DFT results

compound  space group  theory  result  lab value
ordered Al0.5In0.5As  P3m1  DFT-PBEsol  ρ_calc 5.140 g cm⁻³; ⟨d_NN⟩ 2.531 Å; unit-cell parameter a 4.026 Å; unit-cell edge length c 20.14 Å; first-shell ⟨d⟩ at the As site 2.613 Å  -
BaGa2HfO6  I-42m  DFT-PBEsol  ρ_calc 7.998 g cm⁻³; ⟨d_NN⟩ 2.066 Å; unit-cell parameter a 5.428 Å; unit-cell edge length c 7.769 Å; Ga-site bond length averaged over the 6 nearest neighbours 2.003 Å  -
Sc2AlN3  I4/mmm  DFT-PBEsol  ρ_calc 4.238 g cm⁻³; ⟨d_NN⟩ 2.092 Å; unit-cell parameter a 3.098 Å; unit-cell edge length c 12.97 Å; Al-site bond length averaged over the 6 nearest neighbours 2.151 Å  -
Cd2AgAl  F-43m  DFT-PBE  ρ_calc 7.386 g cm⁻³; ⟨d_NN⟩ 2.972 Å; unit-cell parameter a 6.865 Å; Cd-site bond length averaged over the 8 nearest neighbours 2.972 Å  -
MnBr2  C2/m  rev-vdW-DF2  ρ_calc 4.535 g cm⁻³; ⟨d_NN⟩ 2.673 Å; unit-cell parameter a 6.626 Å; b-axis length 3.821 Å; unit-cell edge length c 6.212 Å; lattice parameter β (conventional cell) 90.22 deg  MnBr2 (hexagonal, P-3m1): density 4.39 g/cm³
ordered Al1.5In0.5O3  R3  DFT-PBEsol  ρ_calc 5.116 g cm⁻³; ⟨d_NN⟩ 1.898 Å; unit-cell parameter a 4.963 Å; unit-cell edge length c 13.32 Å; In-site bond length averaged over the 6 nearest neighbours 2.172 Å  -
Sr2TeSeO6  Pm  DFT-PBEsol  ρ_calc 5.051 g cm⁻³; ⟨d_NN⟩ 1.963 Å; unit-cell parameter a 4.356 Å; b-axis length 5.640 Å; unit-cell edge length c 6.679 Å; lattice parameter β (conventional cell) 106.8 deg  -
ZnSnN2  P-6m2  r²SCAN+D3(BJ)  ρ_calc 6.042 g cm⁻³; ⟨d_NN⟩ 1.981 Å; unit-cell parameter a 3.431 Å; unit-cell edge length c 5.718 Å; Sn-site bond length averaged over the 3 nearest neighbours 1.981 Å  -